Al10Si2O19 in Pm, monoclinic | r²SCAN | elastic constant C44 84.5 GPa | elastic constant C55 68.5 GPa | elastic constant C66 58.9 GPa | elastic constant C15 9.4 GPa | elastic constant C25 12.4 GPa | elastic constant C35 23.8 GPa
Zr5CSb3 in P63/mcm, hexagonal | r²SCAN | Zr c-axis RMS displacement at 298 K 0.077 Å | square root of the mean-square displacement (MSD) of Zr along an axis normal to c at 298 K 0.069 Å | C c-axis RMS displacement at 298 K 0.070 Å | square root of the mean-square displacement (MSD) of C along an axis normal to c at 298 K 0.078 Å | Sb c-axis RMS displacement at 298 K 0.080 Å | square root of the mean-square displacement (MSD) of Sb along an axis normal to c at 298 K 0.065 Å